DFT results

At the r2SCAN+rVV10 level, a short-circuited stack of SrO-ended SrRuO<sub>3</sub>(001) bottom electrode, tetragonal P4mm BaTiO<sub>3</sub> (001) film and SrO-ended SrVO<sub>3</sub>(001) top electrode (17 cation planes thick, ending in TiO2, cubic perovskite SrRuO3 and cubic perovskite SrVO3 strained to fit the film, abrupt single-domain model, polarized away from the top interface, at the interface that the polarization points toward) (remark: not checked against measurements) shows an areal density of contacts from the film's Ti to the electrode's O of 6.4 per nm², a shortest length of contacts from the film's Ti to the electrode's O of 1.82 Å, a mean length of contacts from the film's Ti to the electrode's O of 1.82 Å, an areal density of contacts from the film's O to the electrode's Sr of 25.4 per nm², a shortest length of contacts from the film's O to the electrode's Sr of 2.83 Å and a mean length of contacts from the film's O to the electrode's Sr of 2.83 Å.